First-principles data

We ran DFT-HSE06 on an O vacancy with added NH near the interface of amorphous HfO2 on amorphous In2O3 (6.5 Å into the amorphous In2O3 from interface 1) (remark: one site in one model; the glass itself may hold the carrier; the passivant doesn't stay bonded at the defect; this method missed its lab check) and found that its defect level (+2/0) above E_V of a-In2O3 is 1.45 eV.